{"formula": "Am2Ti2O5S2", "sg": "I4/mmm", "xc": "HSE06 hybrid DFT", "calculated minimum direct band gap [eV]": 0.79}
{"formula": "C20H12Cl2N2Pd", "sg": "P-1", "xc": "r2SCAN+rVV10", "effective mass of holes at an angle of 11° to [10−1] [m_0]": 7.8, "effective mass of holes at an angle of 27° to [101] [m_0]": 16, "hole effective mass mh* at 2° from the b* axis [m_0]": 41}
{"formula": "NaTaSb2O8", "sg": "Cmmm", "xc": "HSE06 hybrid DFT", "calculated minimum direct band gap [eV]": 3.44, "calculated E_gap with SO coupling [eV]": 3.45, "calculated minimum direct band gap with spin-orbit coupling [eV]": 3.45}
{"formula": "Yb2Au3Sn2 intermetallic", "sg": "R-3m", "xc": "r2SCAN meta-GGA", "ε″ (interband, 3 eV)": 10, "ε″ (interband, 5 eV)": 6.8}